DFT results

Compound, Symmetry, Functional, Result
C₈H₁₈N₂O₄, "C2/m, monoclinic", r2SCAN+rVV10, occupation n_2p per C atom 2.7; occupied C 2p band center relative to the valence band maximum -4.83 eV; occupation n_1s per H atom 0.6; occupied H 1s band center relative to the valence band maximum -5.15 eV; occupation n_2p per O atom 4.7; occupied O 2p band center relative to the valence band maximum -2.44 eV
C₁₀H₆Br₄Cl₂CoN₂, "P4̄b2, tetragonal", r2SCAN+rVV10, occupation n_1s per H atom 0.7; occupied H 1s band center relative to the valence band maximum -6.80 eV; occupation n_4p per Br atom 5.0; occupied Br 4p band center relative to the valence band maximum -3.02 eV; occupation n_3p per Cl atom 5.6; occupied Cl 3p band center relative to the valence band maximum -2.44 eV
Ce₄O₃Cl₄, "Pmm2, orthorhombic", r2SCAN+U, occupation n_3p per Cl atom 5.4; occupied Cl 3p band center relative to the valence band maximum -5.88 eV
C₄H₁₀Cl₄O₂W, "Cc, monoclinic", r2SCAN+rVV10, occupation n_2p per O atom 4.1; occupied O 2p band center relative to the valence band maximum -6.52 eV; occupation n_3p per Cl atom 5.4; occupied Cl 3p band center relative to the valence band maximum -3.70 eV